DFT results

clean GaAs(001)-c(4×4)α surface, reaction Al(CH3)3(g) → Al(CH3)2* + CH3* (dissociative adsorption; Al(CH3)2 goes to the As atom and CH3 to the Ga atom) at the two atoms of one dimer (bare Ga and bare As), the dimer is the middle one of its block, 1.28 nm² cell by r2SCAN+rVV10 -> zero-point vibrational energy (ZPVE) correction to the barrier height, measured from the adsorbed state -0.01 eV, zero-point vibrational energy (ZPVE) correction to the TS energy, relative to the separated reactants 0.07 eV, ZPE correction to the adsorption energy of the unreacted adsorbed state 0.08 eV, zero-point energy correction to the reaction energy from the separated reactants to the product 0.08 eV
hydroxylated (101) surface of α-cristobalite SiO2, 4.9 OH nm⁻², all single silanols, reaction O-AlMeCl* + H2O + H2O → O-AlCl(OH)* + CH4 + H2O (co-reactant's ligand exchange; following O-H* + AlMe2Cl → O-AlMeCl* + CH4; the grafted Al is bonded to one O and one OH of the surface), 1.63 nm² cell by transition-state theory on HSE06-D3(BJ)//r2SCAN+rVV10 (remark: r2SCAN+rVV10 missed its lab check on barriers) -> log10 of the rate coefficient in s⁻¹ for crossing the barrier out of the adsorbed state at 100 °C -1.2, log10 of the rate coefficient in s⁻¹ for crossing the barrier out of the adsorbed state at 200 °C 1.6, log10 of the rate coefficient in s⁻¹ for crossing the barrier out of the adsorbed state at 300 °C 3.4, log10 of the rate coefficient in s⁻¹ for crossing the barrier out of the adsorbed state at 400 °C 4.7
the gas-phase reaction NiCl2(CO) → NiCl2 + CO by PBE0-D3(BJ) (remark: a ground state's spin is unsure) -> interatomic distance from nickel to the carbon atom of the leaving ligand in the reactant 1.959 Å, Wiberg-Mayer bond order to the leaving group (total) 0.42, relaxed force constant of the cleaved bond, before cleavage 98 N/m, atoms-in-molecules (AIM) charge on the leaving ligand in the reactant 0.07 e, electronic dissociation energy with fragments kept at their geometries in the reactant 75 kJ mol⁻¹
amorphous InGaZnO4 (cooled at 270 K/ps), In atom (bonded to 6 O; to 5 O without the defect; 3.51 Å from the defect) at interstitial H (charge -1; as a hydroxyl; nearest metals Zn at 2.2 Å, Zn at 2.3 Å, In at 2.5 Å, In at 2.6 Å and In at 2.7 Å) by HSE06 on r2SCAN geometries (remark: such values missed their lab check, which had only other elements; a learned potential made the glass; metals trap two of the electrons, and in HSE06 such forms are almost never as stable as charge +1; includes a lasting rearrangement of the glass) -> quadrupole coupling constant C_Q of ¹¹⁵In 168 MHz